Relaxed structures from a DFT study of interstitial H near the interface of h-BN on monolayer WSe2

They can include metastable forms and reference structures, such as a clean host or a free molecule. Learned potentials proposed many of the starting structures, and made any amorphous part.

A periodic cell (B84HN84Se32W16, charge -1), relaxed in r2SCAN+rVV10:
217
Lattice="13.1978 0 0 0 11.4296 0 0 0 16.7688" pbc="T T T"
Se 1.341 0.694 1.585
Se 4.645 0.7 1.601
Se 7.934 0.694 1.602
Se 11.236 0.698 1.586
Se 2.989 3.556 1.587
Se 6.288 3.557 1.595
Se 9.58 3.555 1.586
Se 12.886 3.555 1.581
Se 1.342 6.416 1.582
Se 4.639 6.413 1.589
Se 7.936 6.418 1.589
Se 11.234 6.411 1.581
Se 2.99 9.273 1.592
Se 6.283 9.275 1.601
Se 9.583 9.272 1.592
Se 12.883 9.272 1.583
W 1.337 2.602 3.249
W 11.236 2.606 3.249
W 9.587 5.461 3.25
W 12.888 5.461 3.246
W 12.887 11.176 3.249
W 4.637 2.607 3.26
W 7.937 2.602 3.26
W 2.988 5.461 3.251
W 6.29 5.462 3.257
W 1.337 8.32 3.251
W 4.636 8.316 3.26
W 7.936 8.32 3.26
W 11.236 8.316 3.251
W 2.99 11.177 3.258
W 6.288 11.176 3.267
W 9.59 11.176 3.259
Se 1.335 0.698 4.917
Se 4.638 0.702 4.928
Se 7.939 0.696 4.929
Se 11.243 0.702 4.918
Se 2.981 3.559 4.918
Se 6.287 3.558 4.923
Se 9.588 3.559 4.918
Se 12.886 3.558 4.912
Se 1.338 6.414 4.914
Se 4.634 6.408 4.921
Se 7.942 6.413 4.92
Se 11.237 6.409 4.914
Se 2.983 9.271 4.921
Se 6.283 9.27 4.929
Se 9.59 9.269 4.921
Se 12.883 9.272 4.915
B 2.601 0.339 8.348
B 9.195 0.338 8.345
N 4.011 0.61 8.347
B 0.243 1.155 8.337
B 6.84 1.152 8.341
N 1.656 1.428 8.348
N 8.255 1.427 8.339
B 4.485 1.969 8.348
N 5.897 2.242 8.323
N 12.497 2.243 8.336
B 8.725 2.785 8.343
N 3.541 3.059 8.349
N 10.141 3.059 8.347
B 6.368 3.601 8.328
B 12.968 3.604 8.34
N 1.184 3.876 8.337
N 7.783 3.875 8.32
B 4.012 4.419 8.335
B 10.61 4.419 8.336
N 5.425 4.692 8.325
N 12.025 4.693 8.336
B 1.655 5.237 8.344
B 8.252 5.236 8.331
N 3.069 5.508 8.323
N 9.668 5.508 8.316
B 5.897 6.053 8.345
N 7.31 6.324 8.346
B 3.542 6.87 8.336
B 10.139 6.87 8.333
N 4.955 7.141 8.344
B 7.781 7.686 8.345
N 2.598 7.957 8.331
N 9.197 7.957 8.325
B 5.427 8.503 8.343
B 12.026 8.503 8.348
N 6.841 8.773 8.34
B 3.072 9.319 8.332
B 9.667 9.32 8.329
N 4.484 9.59 8.321
N 11.083 9.591 8.326
B 0.715 10.135 8.335
B 7.31 10.136 8.34
N 2.127 10.407 8.327
N 8.726 10.408 8.321
B 4.958 10.952 8.343
B 11.553 10.952 8.336
N 6.369 11.223 8.305
N 12.969 11.224 8.32
N 10.611 0.61 8.351
B 11.082 1.97 8.351
B 2.128 2.787 8.35
B 12.496 6.054 8.355
N 0.712 6.325 8.362
N 11.554 7.143 8.351
B 1.185 7.686 8.354
N 0.242 8.774 8.352
N 2.586 0.339 11.545
B 4.016 0.596 11.529
N 6.847 1.181 11.483
B 8.235 1.432 11.526
B 5.913 2.239 11.526
N 8.73 2.797 11.541
N 6.37 3.617 11.54
N 7.789 7.682 11.54
B 6.851 8.791 11.528
N 3.059 9.317 11.544
N 9.675 9.314 11.542
B 4.482 9.611 11.529
N 7.326 10.12 11.486
B 8.709 10.4 11.527
N 4.929 10.95 11.487
N 9.192 0.34 11.579
B 10.596 0.609 11.6
N 0.236 1.155 11.608
B 1.653 1.425 11.588
N 4.484 1.971 11.58
N 11.08 1.972 11.606
B 12.491 2.242 11.613
N 2.127 2.787 11.608
B 3.549 3.053 11.603
B 10.136 3.061 11.584
N 12.968 3.603 11.615
B 1.187 3.874 11.617
B 7.784 3.88 11.554
N 4.013 4.422 11.609
N 10.614 4.422 11.602
B 5.43 4.698 11.584
B 12.026 4.692 11.613
N 1.657 5.237 11.62
N 8.258 5.241 11.581
B 3.074 5.511 11.615
B 9.67 5.51 11.592
N 5.899 6.06 11.594
N 12.498 6.052 11.615
B 0.714 6.325 11.616
B 7.315 6.331 11.573
N 3.541 6.872 11.607
N 10.144 6.868 11.591
B 11.555 7.141 11.604
B 4.96 7.157 11.599
N 1.182 7.684 11.607
B 2.598 7.961 11.588
B 9.198 7.959 11.556
N 5.426 8.509 11.581
N 12.026 8.501 11.603
B 0.24 8.774 11.603
B 11.079 9.59 11.584
N 0.706 10.135 11.594
B 2.123 10.408 11.56
N 11.55 10.951 11.604
B 12.961 11.223 11.604
B 6.368 11.227 11.918
H 6.369 11.229 13.132
B 2.605 0.33 14.928
N 10.607 0.603 14.897
B 0.244 1.147 14.877
N 1.659 1.419 14.881
B 11.08 1.962 14.875
N 12.497 2.235 14.874
B 2.131 2.779 14.88
B 8.721 2.776 14.927
N 3.544 3.05 14.903
N 10.137 3.05 14.876
B 6.369 3.591 14.943
B 12.968 3.596 14.87
N 1.185 3.869 14.878
N 7.782 3.868 14.921
B 4.014 4.411 14.895
B 10.609 4.411 14.872
N 5.427 4.683 14.902
N 12.024 4.685 14.87
B 1.656 5.23 14.871
B 8.251 5.23 14.885
N 3.071 5.502 14.893
N 9.667 5.502 14.888
B 5.897 6.047 14.884
B 12.496 6.047 14.854
N 0.713 6.319 14.852
N 7.31 6.321 14.877
B 3.543 6.864 14.894
B 10.138 6.864 14.882
N 4.957 7.137 14.903
N 11.553 7.136 14.86
B 1.186 7.68 14.863
B 7.78 7.684 14.926
N 2.6 7.953 14.899
N 9.195 7.953 14.922
B 12.024 8.497 14.866
N 0.242 8.768 14.862
B 3.075 9.314 14.945
B 9.663 9.315 14.944
N 11.08 9.585 14.901
B 0.715 10.129 14.886
N 2.129 10.4 14.924
B 11.551 10.946 14.892
N 12.968 11.217 14.892
B 9.193 0.331 14.982
N 4.017 0.6 15.015
N 8.25 1.418 15.02
B 4.487 1.96 14.98
N 5.899 2.231 15.037
B 5.428 8.498 14.984
N 6.841 8.772 15.019
N 4.487 9.586 15.042
N 8.721 10.402 15.04
B 6.837 1.139 15.139
B 7.305 10.135 15.141
B 4.964 10.946 15.14
N 6.369 11.216 15.359

A periodic cell (B84HN84Se32W16, charge -1), relaxed in r2SCAN+rVV10:
217
Lattice="13.1978 0 0 0 11.4296 0 0 0 16.7688" pbc="T T T"
Se 1.863 0.862 1.584
Se 5.162 0.864 1.59
Se 8.463 0.864 1.603
Se 11.756 0.863 1.591
Se 0.205 3.719 1.583
Se 3.511 3.725 1.583
Se 6.809 3.719 1.59
Se 10.104 3.725 1.591
Se 1.86 6.581 1.581
Se 5.165 6.581 1.588
Se 8.458 6.581 1.593
Se 11.758 6.581 1.589
Se 0.205 9.44 1.588
Se 3.509 9.434 1.588
Se 6.808 9.442 1.603
Se 10.106 9.434 1.604
W 1.86 2.77 3.248
W 0.213 5.625 3.249
W 3.511 5.63 3.248
W 5.157 2.77 3.253
W 8.459 2.771 3.261
W 11.757 2.77 3.253
W 6.811 5.625 3.256
W 10.11 5.629 3.256
W 1.858 8.485 3.251
W 5.159 8.484 3.259
W 8.457 8.484 3.264
W 11.76 8.484 3.26
W 0.212 11.344 3.253
W 3.512 11.341 3.253
W 6.81 11.345 3.263
W 10.112 11.34 3.263
Se 1.863 0.866 4.915
Se 5.156 0.867 4.923
Se 8.462 0.864 4.928
Se 11.763 0.867 4.923
Se 0.21 3.721 4.914
Se 3.506 3.727 4.914
Se 6.803 3.72 4.922
Se 10.11 3.727 4.921
Se 1.86 6.579 4.915
Se 5.16 6.576 4.919
Se 8.459 6.576 4.925
Se 11.764 6.575 4.92
Se 0.212 9.442 4.92
Se 3.504 9.436 4.918
Se 6.805 9.441 4.928
Se 10.108 9.433 4.928
B 2.455 0.288 8.344
B 9.052 0.284 8.347
N 3.868 0.559 8.33
N 10.467 0.558 8.32
B 0.098 1.103 8.339
B 6.698 1.102 8.336
N 8.109 1.376 8.347
B 4.34 1.92 8.343
B 10.937 1.917 8.335
N 5.753 2.193 8.327
N 12.353 2.192 8.325
N 9.996 3.007 8.344
B 6.226 3.552 8.338
B 12.824 3.552 8.339
N 7.64 3.824 8.342
B 3.869 4.368 8.345
B 10.466 4.367 8.332
N 5.282 4.641 8.331
N 11.881 4.641 8.324
B 1.511 5.186 8.342
B 8.11 5.185 8.33
N 2.926 5.458 8.333
N 9.525 5.457 8.315
B 5.754 6.002 8.341
B 12.351 6.003 8.339
N 0.568 6.274 8.332
N 7.167 6.273 8.322
B 3.398 6.819 8.343
B 9.995 6.82 8.331
N 11.409 7.091 8.348
B 1.04 7.635 8.34
B 7.64 7.635 8.333
N 2.455 7.907 8.331
N 9.053 7.906 8.316
N 0.098 8.723 8.349
N 6.697 8.721 8.344
B 2.928 9.268 8.338
B 9.523 9.27 8.342
N 4.341 9.54 8.345
N 10.941 9.54 8.337
B 0.569 10.084 8.337
B 7.171 10.083 8.345
N 1.984 10.356 8.328
N 8.582 10.356 8.312
B 4.814 10.9 8.335
B 11.409 10.9 8.331
N 6.226 11.172 8.318
N 12.826 11.172 8.321
N 1.512 1.376 8.361
B 1.983 2.736 8.366
B 8.581 2.734 8.354
N 3.397 3.008 8.36
N 1.041 3.825 8.354
N 4.811 7.091 8.355
B 5.285 8.451 8.357
B 11.88 8.452 8.353
N 9.058 0.315 11.483
B 10.446 0.566 11.526
B 8.123 1.373 11.528
N 10.941 1.931 11.542
N 8.581 2.751 11.543
N 9.999 6.816 11.535
B 9.062 7.925 11.521
N 11.886 8.448 11.538
N 5.269 8.451 11.545
B 6.692 8.745 11.528
N 9.537 9.253 11.476
B 10.92 9.533 11.521
N 7.14 10.084 11.486
N 4.797 10.903 11.547
B 6.227 11.16 11.53
N 2.447 0.289 11.61
B 3.864 0.559 11.591
N 0.093 1.105 11.607
N 6.695 1.105 11.581
B 1.504 1.376 11.615
N 4.337 1.921 11.611
B 5.76 2.187 11.605
B 12.347 2.195 11.586
N 1.981 2.737 11.618
B 3.398 3.008 11.619
B 9.994 3.014 11.555
N 6.224 3.556 11.61
N 12.825 3.556 11.603
B 1.039 3.826 11.614
B 7.641 3.832 11.585
N 3.867 4.371 11.621
N 10.469 4.375 11.581
B 5.285 4.645 11.616
B 11.88 4.644 11.591
N 1.511 5.186 11.616
N 8.11 5.194 11.593
B 2.925 5.458 11.617
B 9.525 5.464 11.571
N 5.752 6.006 11.607
N 12.355 6.002 11.589
B 0.567 6.275 11.603
B 7.171 6.291 11.597
N 3.393 6.818 11.608
B 4.809 7.095 11.588
B 11.409 7.093 11.552
N 1.039 7.634 11.602
N 7.637 7.643 11.576
B 2.45 7.908 11.603
B 0.092 8.723 11.582
N 2.916 9.268 11.595
B 4.334 9.542 11.561
N 0.562 10.085 11.603
B 1.974 10.357 11.604
N 11.403 10.903 11.576
B 12.807 11.172 11.6
B 8.58 10.359 11.913
H 8.587 10.354 13.127
B 2.444 0.292 14.879
N 3.859 0.562 14.907
B 0.085 1.107 14.893
N 1.5 1.38 14.861
B 4.33 1.923 14.896
B 10.922 1.919 14.934
N 5.744 2.195 14.93
N 12.338 2.195 14.9
B 1.972 2.74 14.853
B 8.57 2.733 14.916
N 3.386 3.012 14.863
N 9.983 3.01 14.897
B 6.215 3.555 14.895
B 12.81 3.556 14.872
N 1.028 3.829 14.857
N 7.629 3.827 14.884
B 3.858 4.373 14.871
B 10.453 4.372 14.882
N 5.272 4.646 14.887
N 11.868 4.646 14.88
B 1.499 5.191 14.865
B 8.099 5.189 14.896
N 2.915 5.463 14.876
N 9.512 5.464 14.903
B 5.744 6.008 14.888
B 12.337 6.009 14.873
N 0.555 6.279 14.873
N 7.157 6.279 14.922
B 3.388 6.825 14.869
B 9.981 6.828 14.934
N 4.802 7.098 14.872
N 11.395 7.098 14.894
B 1.026 7.641 14.869
N 2.443 7.913 14.877
B 5.278 8.459 14.918
B 11.863 8.46 14.917
N 0.082 8.729 14.876
B 2.917 9.274 14.882
N 4.332 9.545 14.906
B 0.555 10.089 14.892
N 1.972 10.361 14.888
B 4.806 10.904 14.945
N 12.811 11.177 14.93
N 10.451 0.561 15.037
B 6.687 1.105 14.994
N 8.1 1.375 15.011
B 7.629 7.642 14.989
N 9.041 7.916 15.037
N 6.689 8.73 15.014
N 10.923 9.546 15.019
B 11.395 10.904 14.994
N 6.218 11.175 15.046
B 9.037 0.283 15.132
B 9.507 9.279 15.135
B 7.165 10.089 15.138
N 8.57 10.361 15.351

A periodic cell (B84HN84Se32W16, charge +1), relaxed in r2SCAN+rVV10:
217
Lattice="13.1978 0 0 0 11.4296 0 0 0 16.7688" pbc="T T T"
Se 1.759 0.331 1.574
Se 5.057 0.331 1.568
Se 8.366 0.333 1.569
Se 11.664 0.329 1.574
Se 0.11 3.185 1.576
Se 3.408 3.185 1.574
Se 6.71 3.184 1.571
Se 10.013 3.185 1.575
Se 1.76 6.041 1.574
Se 5.059 6.039 1.568
Se 8.365 6.037 1.569
Se 11.663 6.042 1.574
Se 0.111 8.901 1.575
Se 3.403 8.901 1.569
Se 6.711 8.9 1.55
Se 10.016 8.901 1.569
W 1.761 2.233 3.24
W 5.061 2.234 3.235
W 8.361 2.235 3.236
W 11.661 2.232 3.24
W 0.113 5.09 3.241
W 3.411 5.091 3.236
W 6.712 5.09 3.233
W 10.013 5.09 3.237
W 1.761 7.946 3.237
W 5.061 7.948 3.224
W 8.362 7.947 3.224
W 11.661 7.947 3.238
W 0.113 10.806 3.24
W 3.411 10.806 3.234
W 6.712 10.806 3.223
W 10.012 10.806 3.235
Se 1.764 0.328 4.904
Se 5.065 0.326 4.896
Se 8.357 0.327 4.896
Se 11.659 0.326 4.904
Se 0.111 3.185 4.907
Se 3.413 3.186 4.902
Se 6.709 3.186 4.9
Se 10.008 3.186 4.903
Se 1.764 6.043 4.904
Se 5.062 6.048 4.896
Se 8.36 6.047 4.897
Se 11.659 6.044 4.905
Se 0.112 8.899 4.903
Se 3.414 8.898 4.897
Se 6.71 8.901 4.885
Se 10.005 8.899 4.897
B 2.48 0.439 8.341
B 9.08 0.439 8.337
N 3.894 0.711 8.341
N 10.493 0.711 8.347
B 0.124 1.255 8.344
B 6.723 1.256 8.33
N 1.538 1.528 8.348
N 8.137 1.528 8.339
N 5.78 2.343 8.338
N 12.378 2.343 8.35
B 6.252 3.704 8.337
B 12.851 3.704 8.349
N 7.666 3.977 8.343
N 5.309 4.792 8.34
B 1.538 5.337 8.346
B 8.138 5.337 8.336
N 2.953 5.609 8.341
N 9.552 5.609 8.34
B 5.78 6.153 8.332
B 12.379 6.153 8.347
N 7.193 6.426 8.336
B 3.423 6.97 8.332
B 10.023 6.969 8.334
N 4.837 7.243 8.333
N 11.436 7.243 8.345
B 7.665 7.786 8.341
N 2.48 8.058 8.339
N 9.079 8.058 8.334
B 5.308 8.603 8.34
B 2.951 9.419 8.336
B 9.552 9.419 8.333
N 4.367 9.692 8.335
N 10.966 9.692 8.344
B 7.195 10.235 8.339
N 2.009 10.507 8.344
N 8.608 10.507 8.335
B 4.837 11.053 8.331
B 11.437 11.052 8.343
N 6.252 11.324 8.331
N 12.851 11.324 8.346
B 4.365 2.072 8.352
B 10.965 2.072 8.359
B 2.01 2.888 8.36
B 8.609 2.889 8.354
N 3.424 3.16 8.379
N 10.022 3.16 8.381
N 1.067 3.977 8.352
B 3.895 4.52 8.352
B 10.494 4.52 8.357
N 11.908 4.792 8.351
N 0.595 6.426 8.35
B 1.065 7.786 8.356
B 11.908 8.603 8.356
N 0.124 8.875 8.38
N 6.723 8.875 8.365
B 0.595 10.235 8.356
B 6.72 8.881 11.499
N 2.478 0.446 11.62
N 9.076 0.445 11.612
B 3.889 0.72 11.608
B 10.493 0.718 11.618
N 0.121 1.262 11.627
N 6.719 1.261 11.611
B 1.534 1.535 11.622
B 8.134 1.534 11.611
N 4.363 2.078 11.62
N 10.962 2.078 11.628
B 5.775 2.35 11.614
B 12.376 2.351 11.625
N 2.006 2.895 11.626
N 8.604 2.894 11.625
B 3.419 3.167 11.62
B 10.02 3.167 11.623
N 6.248 3.71 11.621
N 12.847 3.711 11.629
B 1.063 3.983 11.624
B 7.662 3.981 11.616
N 3.891 4.527 11.621
N 10.49 4.528 11.626
B 5.304 4.796 11.609
B 11.905 4.8 11.625
N 1.535 5.344 11.626
N 8.133 5.343 11.611
B 2.948 5.614 11.615
B 9.549 5.615 11.612
N 5.777 6.16 11.596
N 12.376 6.161 11.627
B 0.593 6.432 11.623
B 7.19 6.427 11.58
N 3.421 6.977 11.609
N 10.019 6.977 11.612
B 4.831 7.244 11.579
B 11.436 7.249 11.617
N 1.065 7.793 11.624
N 7.662 7.794 11.565
B 2.476 8.065 11.609
B 9.082 8.065 11.581
N 5.307 8.609 11.563
N 11.905 8.61 11.623
B 0.122 8.882 11.621
N 2.95 9.426 11.608
N 9.548 9.426 11.597
B 4.359 9.701 11.578
B 10.966 9.699 11.611
N 0.593 10.243 11.625
N 7.191 10.241 11.565
B 2.005 10.516 11.615
B 8.611 10.516 11.581
N 4.834 11.059 11.595
N 11.434 11.059 11.623
B 6.246 11.335 11.58
B 12.848 11.332 11.622
H 6.723 8.88 13.583
N 6.721 8.88 14.624
B 2.475 0.443 14.901
B 9.086 0.457 14.927
N 3.894 0.714 14.899
N 10.493 0.716 14.91
B 0.123 1.258 14.9
B 6.726 1.276 14.931
N 1.538 1.53 14.893
N 8.137 1.535 14.923
B 4.364 2.079 14.889
B 10.968 2.078 14.892
N 12.379 2.346 14.897
N 5.779 2.352 14.914
B 2.008 2.891 14.881
B 8.614 2.895 14.903
N 3.424 3.164 14.861
N 10.023 3.164 14.873
B 6.253 3.711 14.914
B 12.851 3.705 14.898
N 1.067 3.979 14.893
N 7.667 3.981 14.918
B 3.891 4.523 14.892
B 10.499 4.52 14.898
N 5.309 4.8 14.905
N 11.909 4.794 14.901
B 1.533 5.338 14.903
B 8.146 5.33 14.93
N 2.95 5.611 14.912
N 9.553 5.61 14.925
B 5.775 6.151 14.916
B 12.38 6.153 14.906
N 0.593 6.427 14.9
N 7.195 6.427 14.924
B 3.405 6.968 14.929
B 10.034 6.963 14.932
N 4.831 7.247 14.924
N 11.436 7.244 14.914
B 7.705 7.743 14.882
B 1.057 7.787 14.895
N 2.474 8.061 14.92
N 9.08 8.058 14.928
B 5.244 8.596 14.879
B 11.907 8.604 14.893
N 0.119 8.877 14.867
B 2.932 9.422 14.924
B 9.558 9.424 14.917
N 4.36 9.696 14.92
N 10.96 9.695 14.903
B 0.588 10.238 14.889
B 7.214 10.3 14.881
N 2.004 10.51 14.907
N 8.608 10.515 14.924
B 4.83 11.064 14.914
B 11.436 11.058 14.905
N 6.252 11.333 14.926
N 12.847 11.327 14.899

A periodic cell (B84HN84Se32W16, charge +1), relaxed in r2SCAN+rVV10:
217
Lattice="13.1978 0 0 0 11.4296 0 0 0 16.7688" pbc="T T T"
Se 8.932 10.14 1.548
Se 0.687 1.569 1.573
Se 3.98 1.571 1.572
Se 7.278 1.571 1.567
Se 10.587 1.574 1.567
Se 2.332 4.425 1.574
Se 5.63 4.425 1.572
Se 8.931 4.424 1.569
Se 12.235 4.425 1.573
Se 0.686 7.282 1.572
Se 3.981 7.281 1.572
Se 7.28 7.279 1.566
Se 10.586 7.277 1.567
Se 2.333 10.141 1.573
Se 5.625 10.141 1.567
Se 12.237 10.141 1.567
W 2.335 0.616 3.238
W 5.632 0.616 3.232
W 8.934 0.617 3.222
W 12.233 0.616 3.233
W 0.685 3.472 3.239
W 3.983 3.473 3.238
W 7.283 3.474 3.233
W 10.582 3.475 3.234
W 2.334 6.33 3.238
W 5.633 6.331 3.234
W 8.933 6.33 3.231
W 12.234 6.33 3.235
W 0.685 9.187 3.235
W 3.983 9.186 3.235
W 7.282 9.188 3.222
W 10.583 9.187 3.222
Se 0.683 1.566 4.902
Se 3.985 1.568 4.902
Se 7.286 1.565 4.894
Se 10.578 1.567 4.894
Se 2.333 4.424 4.905
Se 5.634 4.426 4.901
Se 8.931 4.426 4.899
Se 12.23 4.426 4.901
Se 0.682 7.284 4.903
Se 3.985 7.282 4.902
Se 7.283 7.288 4.894
Se 10.581 7.287 4.894
Se 2.334 10.139 4.902
Se 5.636 10.138 4.895
Se 8.932 10.141 4.883
Se 12.226 10.138 4.895
B 9.384 0.088 8.338
N 4.199 0.359 8.344
N 10.798 0.359 8.334
B 0.428 0.905 8.341
B 7.027 0.905 8.33
N 1.843 1.176 8.345
N 8.442 1.176 8.33
B 4.669 1.721 8.339
B 11.269 1.721 8.334
N 6.083 1.993 8.339
N 12.682 1.993 8.344
B 2.313 2.537 8.342
B 8.912 2.538 8.328
N 3.727 2.81 8.345
N 10.326 2.81 8.336
B 6.555 3.354 8.35
N 1.37 3.625 8.348
N 7.969 3.625 8.336
B 1.842 4.986 8.348
B 8.441 4.986 8.336
N 9.856 5.259 8.341
N 7.498 6.074 8.339
B 3.727 6.619 8.344
B 10.327 6.619 8.334
N 5.142 6.891 8.341
N 11.741 6.891 8.339
B 1.371 7.435 8.344
B 7.969 7.435 8.33
N 2.784 7.708 8.347
N 9.383 7.708 8.333
B 5.612 8.252 8.331
B 12.212 8.251 8.332
N 0.428 8.525 8.341
N 7.027 8.525 8.33
B 9.855 9.068 8.338
N 4.669 9.34 8.337
N 11.268 9.34 8.331
B 7.498 9.885 8.338
B 5.141 10.701 8.334
B 11.741 10.701 8.331
N 6.556 10.974 8.333
N 13.155 10.974 8.341
B 2.785 0.087 8.355
B 13.154 3.354 8.357
B 4.199 4.17 8.357
B 10.799 4.17 8.351
N 5.613 4.442 8.378
N 12.212 4.442 8.379
N 3.257 5.259 8.351
B 6.084 5.802 8.352
B 12.684 5.802 8.356
N 0.9 6.074 8.35
B 3.255 9.068 8.354
B 0.9 9.885 8.353
N 2.313 10.157 8.379
N 8.912 10.157 8.363
B 8.91 10.161 11.497
N 2.783 0.092 11.623
N 9.381 0.09 11.562
B 4.195 0.365 11.613
B 10.8 0.366 11.578
N 0.426 0.908 11.62
N 7.024 0.908 11.593
B 1.841 1.181 11.62
B 8.435 1.185 11.577
N 4.667 1.725 11.618
N 11.266 1.724 11.609
B 6.079 1.999 11.607
B 12.682 1.998 11.615
N 2.311 2.542 11.625
N 8.909 2.54 11.608
B 3.724 2.814 11.62
B 10.324 2.814 11.608
N 6.553 3.357 11.618
N 13.152 3.358 11.625
B 1.368 3.63 11.623
B 7.965 3.63 11.612
N 4.196 4.174 11.624
N 10.794 4.173 11.623
B 5.608 4.446 11.618
B 12.21 4.446 11.621
N 1.839 4.991 11.627
N 8.438 4.99 11.619
B 3.253 5.263 11.623
B 9.852 5.261 11.614
N 6.081 5.807 11.62
N 12.68 5.807 11.624
B 0.897 6.079 11.623
B 7.494 6.076 11.608
N 3.725 6.623 11.625
N 10.323 6.623 11.61
B 5.138 6.894 11.614
B 11.739 6.894 11.61
N 1.368 7.44 11.625
N 7.967 7.439 11.595
B 2.782 7.712 11.621
B 9.38 7.706 11.579
N 5.611 8.256 11.608
N 12.209 8.256 11.61
B 0.428 8.528 11.615
B 7.021 8.523 11.578
N 3.254 9.073 11.622
N 9.852 9.073 11.563
B 4.666 9.344 11.608
B 11.272 9.344 11.579
N 0.897 9.889 11.62
N 7.497 9.889 11.562
B 2.312 10.162 11.619
N 5.139 10.705 11.607
N 11.738 10.705 11.595
B 6.548 10.98 11.577
B 13.156 10.978 11.609
H 8.914 10.155 13.581
N 8.913 10.156 14.622
B 2.781 0.085 14.887
B 9.406 0.148 14.877
N 4.196 0.358 14.905
N 10.801 0.363 14.919
B 0.431 0.905 14.903
B 7.022 0.911 14.912
N 1.842 1.174 14.895
N 8.445 1.181 14.923
B 4.667 1.72 14.9
B 11.279 1.734 14.925
N 6.087 1.991 14.898
N 12.685 1.994 14.909
B 2.315 2.535 14.898
B 8.918 2.553 14.929
N 3.73 2.807 14.893
N 10.33 2.812 14.922
B 6.556 3.356 14.888
B 13.16 3.355 14.89
N 1.373 3.623 14.895
N 7.972 3.629 14.912
B 4.201 4.168 14.88
B 10.806 4.172 14.901
N 5.616 4.441 14.86
N 12.216 4.441 14.871
B 1.846 4.982 14.895
B 8.446 4.988 14.912
N 3.259 5.256 14.891
N 9.86 5.258 14.916
B 6.084 5.8 14.889
B 12.691 5.797 14.894
N 0.903 6.071 14.898
N 7.502 6.077 14.902
B 3.726 6.615 14.901
B 10.339 6.607 14.928
N 5.142 6.888 14.909
N 11.746 6.888 14.92
B 1.374 7.43 14.905
B 7.968 7.428 14.915
N 2.785 7.705 14.9
N 9.387 7.704 14.923
B 5.597 8.245 14.928
B 12.226 8.24 14.929
N 0.431 8.521 14.913
N 7.023 8.524 14.925
B 9.898 9.02 14.881
B 3.249 9.064 14.894
N 4.666 9.338 14.919
N 11.273 9.335 14.926
B 0.902 9.881 14.891
B 7.436 9.873 14.878
N 2.311 10.155 14.866
B 5.125 10.699 14.923
B 11.751 10.701 14.914
N 6.552 10.973 14.919
N 13.153 10.972 14.901
